Simulation summary

When S on O's site in HfZrO4 (Pc) (on the O site with 2 Hf + 2 Zr neighbours at a mean 2.19 Å, net spin 1 μB at charge +5 and 0 μB at charge +4, in a metastable form at charge +4) is calculated with HISS + one-dimensional multiphonon theory with HSE06 coupling (remark: it has rearranged away from the named sites; one charge is never the lowest (negative U); an unsure charge correction; one vibration describes it poorly; a lower structure may be missing; the host also self-traps holes; the repulsion is overstated; such values missed their lab check badly, and real capture can be far faster), the direct multiphonon capture cross-section at 300 K (hole capture at charge +4) is 1.5e-20 cm². When a V(Si)-Zr(Si) pair in alpha-quartz SiO2 (P3_221) (overall spin moment 1 μB when the defect charge is +1, 0 μB when it is 0) is calculated with HISS + one-dimensional multiphonon theory with HSE06 coupling (remark: the carrier changes its orbital on the way; from an extrapolated curve; near or past the s-wave limit, so it only shows fast capture; such values missed their lab check badly, and real capture can be far faster), the direct multiphonon capture cross-section at 300 K (hole capture at charge 0) is 1.2e-14 cm². We ran r2SCAN + one-dimensional multiphonon theory with HSE06 coupling on a Si(i)-Ge(Si) pair in diamond cubic Si (Fd-3m) (N↑ − N↓ equivalent to 1 μB at q = +1 and 0 μB at q = 0, higher-lying local minimum at q = +1) (remark: it has rearranged away from the named sites; one charge is never the lowest (negative U); one vibration describes it poorly; from an extrapolated curve; other routes probably dominate; such values missed their lab check badly, and real capture can be far faster) and found that its direct multiphonon capture cross-section at 300 K (electron capture at charge +1) is 1.5e-16 cm². We ran HSE06 + one-dimensional multiphonon theory on a V(Ga)-In(Ga) pair in alpha-GaN (overall spin moment 3 μB when the defect charge is 0, 2 μB when it is -1) (remark: the spin is unsure; the carrier changes its orbital on the way; from an extrapolated curve; other routes probably dominate; such values missed their lab check badly, and real capture can be far faster) and found that its direct multiphonon capture cross-section at 300 K (hole capture at charge -1) is 4.5e-18 cm², its direct multiphonon capture cross-section at 150 K (hole capture at charge -1) is 3.4e-18 cm², its direct multiphonon capture cross-section at 450 K (hole capture at charge -1) is 9.1e-18 cm², its direct multiphonon capture coefficient at 300 K (hole capture at charge -1) is 4.6e-11 cm³/s and its activation energy of the capture cross-section near 300 K (hole capture at charge -1) is 0.03 eV. When a C(i) center in 3C-SiC (F-43m) (overall spin moment 1 μB when the defect charge is +1, 2 μB when it is 0) is calculated with HISS + one-dimensional multiphonon theory with HSE06 coupling (remark: a lower electronic state was found; the spin is unsure; from an extrapolated curve; other routes probably dominate; such values missed their lab check badly, and real capture can be far faster), the direct multiphonon capture cross-section at 300 K (hole capture at charge 0) is 2.3e-20 cm². When N on O's site next to a vacancy of O in beta-Ga2O3 (C2/m) (on the O site with 3 Ga neighbours at a mean 1.91 Å and the O site with 4 Ga neighbours at a mean 2.01 Å, net spin 1 μB at charge 0 and 0 μB at charge -1, in a metastable form at charge -1) is calculated with HSE06 + one-dimensional multiphonon theory (remark: one charge is never the lowest (negative U); near or past the s-wave limit, so it only shows fast capture; such values missed their lab check badly, and real capture can be far faster), the direct multiphonon capture cross-section at 300 K (electron capture at charge 0) is 1.8e-13 cm², the direct multiphonon capture cross-section at 150 K (electron capture at charge 0) is 2.8e-13 cm², the direct multiphonon capture cross-section at 450 K (electron capture at charge 0) is 1.4e-13 cm², the direct multiphonon capture coefficient at 300 K (electron capture at charge 0) is 4.1e-06 cm³/s and the activation energy of the capture cross-section near 300 K (electron capture at charge 0) is -0.02 eV.